We ran DFT-PBEsol on Zn₃IrSc₄ (P4/mmm, tetragonal) and found that its density of states within about 0.4 eV of the Fermi level is 0.641 states/eV per atom. We ran HSEsol on S substituting for Se (site 3 of 4) in Pt5Se8Te2 (P-3m1) (1 in 24) and found that its density of states within about 0.4 eV of the Fermi level is 0.213 states/eV per atom. We ran AM05 on a neutral Mg-on-Pd antisite in Mg10LaPd2 (P-1) (26-atom cell) and found that its density of states within about 0.4 eV of the Fermi level is 0.508 states/eV per atom. We ran N12 on a neutral Y-on-Ba antisite defect (site 2 of 2) in YLaBa₂Se₄ (P2/m, monoclinic) (supercell of 32 atoms) and found that its density of states within about 0.4 eV of the Fermi level is 0.720 states/eV per atom.